Relaxed structures from a DFT study of O on P's site at the P core of the 30° Shockley partial in GaP (F-43m)

They can include metastable forms and reference structures, such as a clean host or a free molecule. Learned potentials proposed many of the starting structures, and made any amorphous part.

The defect in the dipole's cell (Ga288OP287, charge -1), relaxed in r2SCAN:
576
Lattice="20.6184 -18.908 0.9328 19.5518 18.908 -0.8187 0 0 15.4207" pbc="T T T"
P 12.022 9.06 -0.34
Ga 27.623 9.809 -0.287
P 16.523 5.893 -0.173
Ga 25.438 6.661 -0.204
P 18.739 9.03 -0.16
P 25.41 9.015 -0.213
Ga 14.265 9.833 -0.223
Ga 20.968 9.811 -0.16
P 14.298 12.198 -0.199
Ga 23.209 12.953 -0.17
P 21.059 2.74 -0.067
Ga 16.572 3.534 -0.108
Ga 23.279 3.524 -0.094
P 23.218 5.88 -0.15
Ga 18.755 6.67 -0.145
P 20.982 12.171 -0.131
Ga 16.541 12.977 -0.13
P 23.27 15.308 -0.11
Ga 14.539 0.393 0.048
Ga 21.164 0.383 0.045
P 16.614 15.338 -0.045
Ga 18.859 16.138 -0.024
P 12.36 -0.441 0.136
Ga 25.827 -2.743 0.23
Ga 12.455 -2.807 0.271
P 28.174 -6.656 0.39
Ga 10.305 -6.063 0.443
P 30.436 -3.44 0.387
Ga 5.914 -2.789 0.399
P 8.068 -6.766 0.545
Ga 30.416 -5.826 0.48
P 10.322 -3.75 0.463
Ga 32.708 -2.697 0.824
Ga 3.997 0.534 1.043
P 39.681 -0.401 1.066
O 5.888 0.28 1.14
Ga 37.474 0.401 1.119
P 32.887 -0.353 1.227
P 4.089 2.881 1.18
Ga 6.384 3.622 1.19
P 6.393 5.973 1.346
Ga 33.174 3.601 1.437
P 33.207 5.95 1.471
Ga 8.647 6.698 1.506
P 9.088 -0.588 1.612
P 10.954 2.721 1.625
P 30.962 2.88 1.603
Ga 28.762 6.718 1.602
P 28.746 9.061 1.619
Ga 10.903 9.879 1.561
Ga 13.181 3.533 1.741
P 13.156 5.899 1.664
P 26.56 5.894 1.716
Ga 15.393 6.68 1.741
P 15.389 9.045 1.717
Ga 24.303 9.809 1.722
P 24.298 12.165 1.747
P 17.707 2.747 1.841
P 24.402 2.745 1.837
Ga 19.934 3.527 1.848
Ga 26.614 3.534 1.771
P 19.878 5.886 1.79
Ga 22.104 6.668 1.778
P 22.08 9.027 1.764
Ga 17.626 9.825 1.765
P 17.652 12.188 1.798
Ga 19.886 12.976 1.807
Ga 22.201 16.134 1.845
P 28.893 -0.388 1.878
Ga 24.529 0.387 1.935
P 19.959 15.339 1.885
P 15.605 -0.398 2.02
P 22.313 -0.402 1.973
Ga 11.198 0.395 1.997
Ga 17.824 0.391 1.984
P 18.031 -16.137 2.122
Ga 20.257 -15.342 2.095
P 20.226 -3.54 2.108
Ga 15.756 -2.756 2.129
Ga 22.451 -2.758 2.111
P 20.309 -12.979 2.169
Ga 15.87 -12.182 2.22
Ga 22.541 -12.188 2.182
P 15.87 -9.825 2.241
P 22.555 -9.824 2.208
Ga 18.091 -9.042 2.204
P 18.064 -6.683 2.186
P 24.78 -6.678 2.224
Ga 20.288 -5.898 2.174
P 13.553 -3.558 2.212
P 26.976 -3.528 2.199
Ga 29.211 -2.705 2.238
Ga 30.952 0.622 2.236
Ga 24.791 -9.041 2.254
Ga 13.602 -5.918 2.255
Ga 27.018 -5.888 2.292
Ga 9.146 -2.875 2.3
P 29.289 -9.832 2.4
Ga 11.419 -9.08 2.362
P 11.399 -6.733 2.388
P 31.544 -6.65 2.444
P 6.919 -3.55 2.422
Ga 6.941 -5.913 2.455
Ga 7.107 0.525 2.572
Ga 33.798 -5.901 2.651
P 33.855 -3.54 2.733
Ga 36.124 -2.771 2.822
P 2.822 -0.399 2.857
Ga 0.604 0.408 2.904
P 36.363 -0.413 3.026
Ga 34.166 0.364 3.124
P 7.491 2.796 3.165
P 34.263 2.755 3.322
Ga 32.103 6.717 3.418
Ga 9.773 3.471 3.491
Ga 29.892 3.688 3.542
P 9.777 5.863 3.47
P 29.864 6.01 3.528
P 12.022 9.058 3.516
Ga 27.627 9.846 3.549
Ga 12.012 6.679 3.567
Ga 25.446 6.679 3.647
P 25.417 9.036 3.64
Ga 14.263 9.837 3.633
P 14.333 2.746 3.706
P 27.73 2.754 3.692
P 16.523 5.891 3.683
P 23.227 5.889 3.703
Ga 18.756 6.672 3.711
P 18.742 9.034 3.695
Ga 20.972 9.819 3.696
P 14.29 12.204 3.658
P 20.987 12.182 3.727
Ga 16.535 12.978 3.727
Ga 23.212 12.973 3.691
Ga 27.804 0.373 3.822
P 21.066 2.744 3.784
Ga 16.571 3.53 3.751
Ga 23.283 3.529 3.758
P 16.6 15.34 3.815
P 23.267 15.338 3.763
Ga 18.846 16.137 3.826
P 18.981 -0.399 3.904
P 25.604 -0.402 3.902
Ga 14.435 0.394 3.924
Ga 21.192 0.387 3.888
P 21.355 -16.129 4.02
Ga 23.584 -15.304 4.045
Ga 19.102 -2.756 4.025
P 12.186 -0.41 4.024
Ga 16.919 -15.347 4.065
P 16.971 -12.982 4.132
P 23.647 -12.948 4.127
Ga 19.195 -12.193 4.104
P 19.204 -9.829 4.13
Ga 21.432 -9.043 4.133
P 21.41 -6.682 4.112
Ga 16.948 -5.903 4.113
Ga 23.643 -5.902 4.138
P 16.889 -3.544 4.052
P 23.585 -3.543 4.062
Ga 12.413 -2.764 4.123
Ga 25.817 -2.751 4.094
Ga 25.891 -12.167 4.192
P 25.918 -9.803 4.204
Ga 14.76 -9.05 4.179
P 14.734 -6.695 4.166
P 28.177 -6.65 4.248
P 30.451 -3.435 4.238
P 12.55 -9.85 4.257
Ga 28.165 -9.027 4.301
Ga 10.251 -5.899 4.297
Ga 30.421 -5.822 4.334
P 10.199 -3.51 4.308
P 8.047 -6.702 4.375
Ga 5.939 -2.764 4.452
P 6.174 -0.392 4.603
Ga 32.745 -2.728 4.666
Ga 31.021 0.618 4.717
Ga 3.943 0.408 4.791
P 39.627 -0.401 4.921
Ga 37.418 0.4 4.995
P 4.094 2.777 5.022
P 33.076 -0.409 5.071
Ga 6.348 3.562 5.093
P 6.394 5.926 5.19
Ga 33.197 3.605 5.272
P 33.217 5.953 5.326
P 31 2.862 5.417
Ga 8.646 6.677 5.36
Ga 10.898 9.872 5.416
P 10.935 2.683 5.516
P 13.147 5.883 5.523
Ga 28.756 6.733 5.473
P 28.74 9.078 5.465
Ga 13.181 3.511 5.605
Ga 26.606 3.54 5.607
P 19.882 5.888 5.644
P 26.556 5.9 5.568
Ga 15.388 6.671 5.595
Ga 22.107 6.668 5.63
P 15.385 9.037 5.57
P 22.079 9.026 5.62
Ga 17.622 9.818 5.62
Ga 24.3 9.807 5.578
P 24.292 12.162 5.608
P 29.07 -0.339 5.723
P 17.717 2.749 5.693
P 24.395 2.746 5.692
Ga 19.941 3.53 5.702
P 17.646 12.18 5.65
Ga 19.878 12.97 5.663
P 19.935 15.332 5.739
Ga 22.163 16.136 5.712
P 15.648 -0.401 5.822
P 22.289 -0.403 5.842
Ga 17.855 0.393 5.809
Ga 24.496 0.387 5.815
P 18.013 -16.138 5.981
Ga 20.24 -15.34 5.955
P 20.301 -12.976 6.028
P 18.063 -6.681 6.046
Ga 20.286 -5.899 6.033
P 13.56 -3.562 6.029
P 20.222 -3.54 5.968
Ga 15.763 -2.759 5.966
Ga 22.446 -2.759 5.97
Ga 11.157 0.369 6.045
Ga 15.877 -12.179 6.074
Ga 22.529 -12.175 6.051
P 15.873 -9.823 6.1
P 22.553 -9.814 6.07
Ga 18.093 -9.04 6.062
Ga 24.791 -9.031 6.12
P 24.786 -6.668 6.085
Ga 13.609 -5.922 6.091
Ga 27.028 -5.875 6.149
P 26.998 -3.51 6.053
Ga 29.241 -2.674 6.087
Ga 11.419 -9.081 6.18
P 11.402 -6.734 6.171
P 29.285 -9.849 6.253
P 31.538 -6.655 6.301
Ga 6.951 -5.962 6.338
P 6.941 -3.611 6.388
Ga 9.151 -2.886 6.362
Ga 33.791 -5.902 6.515
P 33.842 -3.539 6.61
Ga 36.107 -2.761 6.687
P 2.775 -0.401 6.681
Ga 0.577 0.406 6.737
Ga 7.077 0.418 6.688
P 36.296 -0.398 6.92
Ga 34.081 0.421 7.044
P 7.457 2.746 7.04
P 9.145 -0.597 7.067
P 34.249 2.786 7.19
P 9.764 5.855 7.328
Ga 32.095 6.721 7.269
Ga 9.75 3.469 7.362
Ga 29.901 3.58 7.372
P 29.881 5.936 7.363
Ga 12.005 6.672 7.422
P 12.016 9.052 7.37
Ga 27.623 9.819 7.406
P 27.712 2.769 7.535
P 16.528 5.898 7.538
Ga 25.439 6.666 7.504
P 25.411 9.021 7.494
Ga 14.261 9.827 7.487
P 14.292 12.193 7.511
Ga 27.88 0.418 7.616
P 14.362 2.745 7.562
P 21.061 2.742 7.643
Ga 16.586 3.541 7.603
Ga 23.28 3.527 7.616
P 23.22 5.884 7.56
Ga 18.76 6.674 7.565
P 18.74 9.033 7.551
Ga 20.968 9.813 7.553
P 20.973 12.173 7.585
Ga 16.535 12.972 7.581
Ga 23.195 12.956 7.552
P 23.218 15.314 7.625
P 25.661 -0.391 7.729
P 16.602 15.334 7.664
Ga 18.844 16.135 7.687
P 12.458 -0.44 7.849
P 18.947 -0.396 7.773
Ga 14.611 0.399 7.762
Ga 21.165 0.384 7.755
P 21.351 -16.134 7.868
Ga 16.917 -15.344 7.929
Ga 23.591 -15.337 7.888
P 16.873 -3.539 7.909
P 23.593 -3.536 7.916
Ga 19.09 -2.753 7.881
Ga 25.826 -2.742 7.942
P 16.969 -12.979 7.991
P 23.65 -12.974 7.971
Ga 19.193 -12.192 7.964
Ga 25.895 -12.201 8.048
P 19.205 -9.828 7.987
Ga 14.749 -9.047 8.033
Ga 21.432 -9.04 7.994
P 14.719 -6.688 8.023
P 21.414 -6.678 7.969
Ga 16.937 -5.899 7.97
Ga 23.647 -5.896 7.996
Ga 12.483 -2.807 7.978
P 12.53 -9.83 8.108
P 25.92 -9.829 8.058
P 28.173 -6.66 8.104
Ga 10.315 -6.064 8.143
P 10.341 -3.75 8.15
P 30.437 -3.442 8.099
Ga 28.163 -9.04 8.157
P 8.07 -6.749 8.236
Ga 30.415 -5.828 8.193
Ga 5.869 -2.793 8.351
Ga 32.71 -2.698 8.535
P 5.922 -0.417 8.561
Ga 3.775 0.417 8.672
P 39.655 -0.405 8.78
Ga 37.456 0.398 8.833
P 32.897 -0.354 8.942
P 4.066 2.77 8.887
Ga 6.339 3.526 8.981
Ga 33.174 3.6 9.148
P 6.389 5.898 9.056
P 33.205 5.95 9.181
Ga 8.639 6.664 9.226
P 9.205 -0.613 9.335
P 10.971 2.698 9.35
P 30.962 2.88 9.312
Ga 28.766 6.703 9.297
P 28.755 9.041 9.3
Ga 10.895 9.864 9.274
P 13.154 5.894 9.375
P 26.56 5.89 9.421
P 15.384 9.04 9.427
Ga 24.301 9.8 9.433
P 24.401 2.743 9.546
Ga 13.196 3.53 9.45
Ga 26.614 3.531 9.479
P 19.878 5.885 9.501
Ga 15.392 6.677 9.451
Ga 22.103 6.664 9.488
P 22.078 9.022 9.475
Ga 17.62 9.82 9.476
P 17.64 12.182 9.51
P 24.296 12.155 9.458
Ga 19.872 12.967 9.524
P 28.896 -0.389 9.588
Ga 24.527 0.386 9.646
P 17.71 2.747 9.555
Ga 19.936 3.527 9.561
P 19.925 15.328 9.604
Ga 22.154 16.125 9.588
P 15.627 -0.396 9.749
P 22.31 -0.401 9.685
Ga 11.29 0.37 9.706
Ga 17.84 0.392 9.705
P 18.025 -16.14 9.835
Ga 20.25 -15.342 9.813
P 20.223 -3.538 9.819
Ga 15.765 -2.755 9.84
Ga 22.449 -2.756 9.822
P 20.305 -12.98 9.884
Ga 15.869 -12.182 9.931
Ga 22.538 -12.196 9.905
P 22.554 -9.83 9.924
Ga 18.088 -9.041 9.915
P 18.061 -6.682 9.897
P 24.78 -6.685 9.939
Ga 20.284 -5.896 9.885
P 13.564 -3.559 9.924
P 26.976 -3.53 9.91
Ga 29.211 -2.707 9.949
Ga 30.957 0.622 9.947
P 15.867 -9.824 9.952
Ga 24.791 -9.05 9.975
Ga 13.609 -5.92 9.963
Ga 27.017 -5.891 10.004
Ga 9.191 -2.904 10.008
P 29.281 -9.859 10.111
Ga 11.423 -9.084 10.066
P 11.407 -6.735 10.089
P 31.539 -6.661 10.155
Ga 6.962 -5.987 10.18
P 6.979 -3.642 10.206
Ga 33.794 -5.907 10.363
P 33.853 -3.544 10.445
Ga 7.21 0.354 10.433
Ga 36.122 -2.773 10.537
P 2.742 -0.416 10.599
Ga 0.555 0.403 10.639
P 36.372 -0.415 10.754
Ga 34.173 0.362 10.844
P 7.486 2.685 10.904
P 34.261 2.754 11.035
Ga 32.1 6.718 11.128
Ga 9.759 3.435 11.21
P 9.766 5.835 11.183
P 29.861 6.01 11.237
P 12.015 9.046 11.227
Ga 27.648 9.776 11.243
Ga 29.892 3.688 11.251
Ga 12.002 6.663 11.278
P 25.418 9.017 11.346
Ga 14.258 9.83 11.344
P 14.326 2.744 11.424
P 27.729 2.754 11.401
P 16.518 5.886 11.394
P 23.224 5.88 11.413
Ga 18.751 6.666 11.422
Ga 25.444 6.665 11.355
P 18.735 9.026 11.405
Ga 20.964 9.806 11.407
P 14.286 12.199 11.37
P 20.977 12.166 11.438
Ga 23.202 12.946 11.407
Ga 16.531 12.975 11.442
Ga 27.805 0.373 11.531
P 21.064 2.741 11.497
Ga 16.566 3.526 11.463
Ga 23.281 3.523 11.469
P 16.595 15.338 11.532
P 23.248 15.301 11.477
P 18.982 -0.4 11.627
P 25.604 -0.402 11.611
Ga 14.436 0.392 11.649
Ga 21.192 0.386 11.604
Ga 18.838 16.137 11.551
P 21.354 -16.137 11.732
Ga 19.101 -2.756 11.738
Ga 16.917 -15.349 11.779
Ga 23.602 -15.347 11.769
P 16.969 -12.982 11.844
P 23.653 -12.981 11.834
Ga 19.192 -12.194 11.818
P 19.201 -9.83 11.841
Ga 21.428 -9.042 11.843
P 21.408 -6.681 11.821
Ga 16.946 -5.903 11.826
Ga 23.641 -5.9 11.847
P 16.887 -3.545 11.768
P 23.584 -3.542 11.772
Ga 12.424 -2.768 11.837
Ga 25.816 -2.751 11.803
P 12.187 -0.412 11.763
Ga 25.903 -12.216 11.92
P 25.923 -9.838 11.913
Ga 14.757 -9.049 11.891
P 14.731 -6.694 11.88
P 30.449 -3.439 11.949
P 12.546 -9.847 11.968
Ga 28.162 -9.04 12.012
P 28.175 -6.66 11.956
Ga 10.263 -5.915 12.005
Ga 30.418 -5.828 12.045
P 10.221 -3.526 12.026
P 8.089 -6.799 12.06
Ga 5.928 -2.853 12.176
Ga 32.744 -2.73 12.378
P 6.161 -0.521 12.44
Ga 31.021 0.621 12.43
Ga 3.971 0.374 12.489
P 39.649 -0.405 12.682
Ga 37.434 0.397 12.732
P 4.126 2.746 12.737
P 33.075 -0.41 12.786
Ga 6.418 3.457 12.919
P 6.408 5.863 12.908
Ga 33.195 3.607 12.984
P 33.213 5.955 13.038
P 30.997 2.867 13.13
Ga 8.639 6.666 13.078
Ga 10.896 9.868 13.127
P 10.895 2.693 13.246
P 13.139 5.877 13.235
Ga 28.757 6.724 13.191
P 28.743 9.064 13.188
Ga 13.153 3.503 13.318
Ga 26.605 3.537 13.318
P 26.555 5.896 13.28
Ga 15.381 6.667 13.305
Ga 22.101 6.655 13.341
P 15.383 9.034 13.281
P 22.071 9.009 13.329
Ga 17.621 9.817 13.33
Ga 24.293 9.778 13.286
P 24.293 12.123 13.311
P 29.069 -0.339 13.433
P 17.71 2.744 13.406
P 24.395 2.744 13.403
Ga 19.935 3.523 13.414
P 19.875 5.88 13.355
P 17.65 12.181 13.361
Ga 19.883 12.973 13.375
Ga 22.186 16.141 13.436
Ga 17.842 0.389 13.529
Ga 24.498 0.386 13.526
P 19.95 15.339 13.451
P 15.63 -0.404 13.55
P 22.291 -0.404 13.555
P 18.016 -16.139 13.693
Ga 20.244 -15.345 13.667
P 20.303 -12.979 13.738
Ga 20.285 -5.899 13.743
P 20.222 -3.541 13.68
Ga 15.758 -2.761 13.683
Ga 22.446 -2.759 13.681
Ga 11.046 0.374 13.749
Ga 15.874 -12.179 13.786
Ga 22.534 -12.181 13.752
P 15.869 -9.822 13.812
P 22.554 -9.818 13.773
Ga 18.09 -9.041 13.773
Ga 24.793 -9.036 13.82
P 18.061 -6.682 13.758
P 24.786 -6.671 13.788
Ga 13.606 -5.921 13.808
P 13.555 -3.562 13.751
P 26.998 -3.511 13.761
Ga 29.24 -2.674 13.796
Ga 11.416 -9.082 13.895
P 11.401 -6.734 13.892
Ga 27.027 -5.877 13.856
P 29.284 -9.856 13.961
P 31.538 -6.658 14.011
Ga 6.983 -6.107 14.008
P 7 -3.816 14.011
Ga 9.145 -2.908 14.079
Ga 33.79 -5.903 14.227
P 33.841 -3.54 14.323
Ga 36.106 -2.762 14.403
P 2.923 -0.396 14.47
Ga 0.68 0.4 14.483
P 36.294 -0.399 14.64
P 8.965 -0.612 14.796
Ga 34.081 0.423 14.757
P 7.472 2.588 14.843
Ga 6.586 -0.549 14.903
P 34.25 2.787 14.9
P 9.772 5.873 15.041
Ga 32.093 6.723 14.983
Ga 9.646 3.487 15.072
Ga 29.899 3.584 15.088
P 29.878 5.942 15.087
Ga 12.003 6.681 15.134
P 27.711 2.77 15.248
Ga 27.88 0.419 15.326
P 14.342 2.743 15.272
P 25.663 -0.391 15.439
P 18.946 -0.399 15.484
P 21.369 -16.134 15.576
Ga 16.919 -15.343 15.639
Ga 23.601 -15.328 15.579
P 16.871 -3.541 15.623
P 23.594 -3.537 15.625
Ga 19.088 -2.756 15.593
P 16.97 -12.979 15.7
P 23.658 -12.964 15.669
Ga 19.194 -12.192 15.672
Ga 25.907 -12.191 15.738
P 19.206 -9.829 15.696
Ga 14.747 -9.047 15.746
Ga 21.433 -9.041 15.698
P 14.717 -6.689 15.737
P 21.415 -6.68 15.676
Ga 16.935 -5.901 15.682
Ga 23.648 -5.897 15.7
P 12.527 -9.829 15.824
P 25.921 -9.82 15.756
Ga 28.165 -9.035 15.861
